Simulation summary

| Compound | Symmetry | System | Functional | Remark | Result |
|---|---|---|---|---|---|
| CuInGa3(010) slab | #11 | 5.8-Å-thick slab | LDA | - | work function φ 4.58 eV |
| SnCoGe | F-43m | (110) surface, 18.7 Å film | optB88-vdW | - | work function φ 4.47 eV |
| InGa2AsSb2 | Cm | (010) surface, 6.5 Å film | LDA | - | electron affinity 4.62 eV |
| TaNbAs2Se2 | C2/c | - | PET-OMat-S (machine-learned potential) | doubtful: the cell and its end members may not have kept one structure | mixing enthalpy with respect to Immm TaAsSe and Immm NbAsSe -1.759 meV atom⁻¹ |
| Na2AcYSe4 | #10 | V_Ac⁰ center, vs. pure elements, 32 atoms/cell | MACE-MPA-0 (machine-learned potential) | - | E_form 7.24 eV |
| ScPoBr | #59 | two-dimensional structure, 1-layer-thick film | LDA | doubtful: it includes the strain energy of another functional's geometry | formation energy -1.45 eV per atom |
| ordered Sc0.2Al0.8N | #71 | - | r2SCAN | - | average electron effective mass 0.53 m₀ |
| CuHgF5 | #12 | Zn_Cu center, 1 in every 4 substituted | HSE06 | doubtful: the run may have ended in a false, metastable or unconverged electronic or spin state | computed max. energy gap near EF 1.774 eV; computed energy of the lowest unoccupied state relative to the highest occupied state 0.000 eV; total spin moment per cell 1 μB; largest atomic spin magnetic moment 1.169 μB |